Computed values

r2SCAN+SOC run on RhCu5 (space group R32), (10-10) face, d_slab = 3.8 Å finished: density of states within about 0.2 eV of the Fermi level = 0.636 states/eV per atom
DFT-r2SCAN run on Y2ScAg (space group P4/mmm), Cd substituting for Sc, 1 in 8 finished: density of states within about 0.4 eV of the Fermi level = 1.306 states/eV per atom
PBEsol+D3 run on Ga4P3Bi (space group P-43m) finished: energy of formation = -0.2 eV per atom
DFT-PBEsol run on Bi3SbTe2 (space group C2/c) finished: bulk modulus = 52 GPa
DFT-PBEsol run on Ir3CoSi2 (space group Pmc21), (110) face, d_slab = 10.4 Å finished: work function = 5.0 eV
DFT-r2SCAN run on SrRhZn (space group Pnma), (010) face, d_slab = 9.0 Å finished: mean distance to the nearest neighbour = 2.648 Å, distance between the film's outermost nuclei = 7.658 Å, shortest distance between two atoms = 2.434 Å
DFT-PBEsol run on In2B5N7 (space group Cm), Cd substituting for In (site 2 of 2), 25% Cd (remark: doubtful: the cells may differ in a second way, such as a distortion that only some of them made, so their differences needn't come from the stated change) finished: calculated widest gap near the Fermi level = 0.771 eV
optB88-vdW run on sphalerite ZnSe, platinum incorporated on the zinc sublattice, 1/16 substitution finished: calculated widest gap near the Fermi level = 0.319 eV, calculated gap between filled and empty levels = 0.000 eV [measured: undoped ZnSe (F-43m): band gap = 2.6 eV (0 K)]